DFT results

We ran DFT (PBEsol) on the band of the antisymmetric Si-O stretch of O bonded to two Si (the lower in wavenumber of 2 such; one mode per cell) at the reacting site after the step O-H* + O-SiMe2(NMe2)* → (O)2SiMe2* + HNMe2 (earlier: SiMe2(NMe2)2 binds at O-H and loses NMe2 as HNMe2) on a-SiO₂ surface at a coverage of 4.1 OH/nm² (cell area 1.5 nm²) (remark: not checked against measurements; one small patch, and a learned potential made the glass; the product may have lower forms; rough, from few k-points) and found that its IR intensity per cell summed over both in-plane directions is 430 km/mol. When the band of the bend of OH bonded to Ga and In (the 2nd highest in wavenumber of 3 such; one mode per cell) at the reacting site after the step O-H* + O-AlCl2* → (O)2AlCl* + HCl (earlier: AlCl3 monomer binds at O-H and loses Cl as HCl) on a-InGaZnO₄ surface at a coverage of 6.9 OH/nm² (cell area 1.2 nm²) is calculated with DFT (PBEsol) (remark: not checked against measurements; one small patch, and a learned potential made the glass; other bonds also changed, which the equation doesn't show; the product may have lower forms; rough, from few k-points), the IR intensity per cell summed over both in-plane directions is 27 km/mol. We ran DFT (PBEsol) on the band of the bend of SiH bonded to three Si (6 modes per cell) at the reacting site after the step N-H* + HfCl4 → N-HfCl3* + HCl on fully passivated Si(100)-2×1 with one NH₂ on each dimer atom along one side of the row and one H on each along the other (cell area 1.2 nm²) (remark: not checked against measurements; the product may have lower forms) and found that its IR intensity per cell with the field normal to the surface is 2.1 km/mol. When the band of the symmetric N-H stretch of weakly hydrogen-bonded NH2 bonded to Si (2 modes per cell) at the reacting site after the step N-H* + HfI4 → N-HfI3* + HI on β-Si₃N₄(0001) with surface densities of 6.0 nm⁻² for NH₂ and 6.0 nm⁻² for NH (cell area 1.5 nm²) is calculated with rev-vdW-DF2 (remark: not checked against measurements; the product may have lower forms), the IR intensity per cell with the field normal to the surface is 37 km/mol.